DFT results

| compound | symmetry | system | method | remark | result |
|---|---|---|---|---|---|
| Ga$_{3}$AlNAs$_{3}$ | Pm, monoclinic | +0.5% biaxial strain in the (001) plane | B3LYP | - | energy relative to the unstrained cell 0.737 meV/atom; mean in-plane stress, positive in tension 0.955 GPa |
| SrMg$_{2}$Ti$_{2}$O$_{7}$ | Imm2, orthorhombic | -3% uniaxial strain along [100], other dimensions held | GGA-PBEsol | - | energy relative to the unstrained cell 10.18 meV/atom; uniaxial stress, positive in tension -10.22 GPa |
| TiNi$_{2}$ | Cmcm, orthorhombic | +1% uniaxial strain along [010] | SevenNet-0 (machine-learned potential) | - | energy relative to the unstrained cell 0.608 meV/atom; uniaxial stress, positive in tension 1.596 GPa |
| BaBi$_{2}$Al$_{2}$O$_{7}$ | R32, rhombohedral | -0.75% biaxial strain in the (0001) plane | r²SCAN | - | energy relative to the unstrained cell 0.892 meV/atom; mean in-plane stress, positive in tension -1.078 GPa |
| Al$_{2}$BAs$_{3}$ | I-4m2, tetragonal | -0.75% biaxial strain in the (001) plane | SCAN+rVV10 | - | energy relative to the unstrained cell 1.172 meV/atom; mean in-plane stress, positive in tension -1.214 GPa |
| NaLiCuPS$_{4}$ | I-4, tetragonal | +1.6% biaxial strain in the (001) plane | r2SCAN+D3(BJ) | - | energy relative to the unstrained cell 1.190 meV/atom; mean in-plane stress, positive in tension 0.628 GPa |
| Ag$_{2}$ZnSiO$_{4}$ | Pc, monoclinic | +0.5% uniaxial strain along [001] | GGA-PBEsol | - | energy relative to the unstrained cell 0.045 meV/atom; uniaxial stress, positive in tension 0.247 GPa |
| ReB2-type RuB2 | P63/mmc | +2% uniaxial strain along [0001] | r2SCAN+SOC | doubtful | energy relative to the unstrained cell 8.217 meV/atom |
| InGaBP$_{3}$ | P3m1, trigonal | -3% uniaxial strain along [0001], other dimensions held | r2SCAN+D3(BJ) | - | energy relative to the unstrained cell 13.14 meV/atom; uniaxial stress, positive in tension -7.431 GPa |
| ordered Mg$_{0.5}$Hg$_{0.5}$S$_{0.75}$Se$_{0.25}$ | R3m, rhombohedral | -1% biaxial strain in the (11-20) plane | GGA-PBEsol | - | energy relative to the unstrained cell 1.216 meV/atom; mean in-plane stress, positive in tension -0.783 GPa |
| Ga4NP2As | Cm | +2.4% biaxial strain in the (001) plane | GFN1-xTB (tight binding) | - | energy relative to the unstrained cell 8.571 meV/atom; mean in-plane stress, positive in tension 2.758 GPa |
| Cd4HgS4Te | Imm2 | +2% biaxial strain in the (001) plane | DFT-LDA | - | energy relative to the unstrained cell 3.051 meV/atom; mean in-plane stress, positive in tension 0.925 GPa |
| Pb$_{3}$CdSSe$_{3}$ | Imm2, orthorhombic | -0.5% biaxial strain in the (001) plane | r2SCAN+rVV10 | - | energy relative to the unstrained cell 0.602 meV/atom; mean in-plane stress, positive in tension -0.725 GPa |
| 2H-WSe2 | P63/mmc | +4.5% shear strain between [1-100] and [11-20] | GFN1-xTB (tight binding) | - | energy relative to the unstrained cell 9.436 meV/atom; shear stress 3.558 GPa |
| CsZnTlF$_{4}$ | I4mm, tetragonal | +3% uniaxial strain along [001] | SevenNet-0 (machine-learned potential) | - | energy relative to the unstrained cell 1.216 meV/atom; uniaxial stress, positive in tension 0.643 GPa |
| NaCuC2 | P4/mmm | -2% biaxial strain in the (110) plane | r2SCAN+D4 | - | energy relative to the unstrained cell 11.57 meV/atom; mean in-plane stress, positive in tension -5.805 GPa |